[r2SCAN] Al2GaO6Sc in No. 164, (10-10) surface plane, 10.9 Å thick layer: electron affinity = 3.24 eV
[HSE06+D3] YI3 (yttrium(III) iodide) in No. 148, nanosheet, 2-layer: electron affinity = 3.21 eV
[HSE06] beta-sodium gallate, (010) surface plane, 10.8 Å thick layer: electron affinity = 2.74 eV
[r2SCAN] Ag2KPSe4 in No. 121, (100) surface plane, 13.7 Å thick layer: electron affinity = 3.59 eV
[PBEsol] AcSe2Tl in No. 166, (11-20) surface plane, 11.3 Å thick layer: electron affinity = 2.77 eV
[vdW-DF] Al2As2BP in No. 156, (11-20) surface plane, 5.6 Å thick layer: electron affinity = 4.28 eV
[r2SCAN] Ca2RuH6 in Fm-3m, (111) surface, 8.2 Å film: electron affinity = 1.15 eV
[PBEsol] ordered WSe0.5Te1.5, nanosheet (remark: doubtful): electron affinity = 3.69 eV
[LDA] BrNZn2 in No. 33, (100) surface plane, 15.5 Å thick layer: electron affinity = 4.50 eV
[r2SCAN] GaIn2NSb2 in No. 156, (11-20) surface plane, 6.2 Å thick layer: electron affinity = 4.48 eV
[PBEsol] ordered Ba0.8Ca0.2F2 in No. 87, (101) surface plane, 10.2 Å thick layer: electron affinity = 1.24 eV
[HISS] UB₂O₆, B-site Zn in a sheet, on 1 of 6 sublattice sites (remark: doubtful): electron affinity = 7.73 eV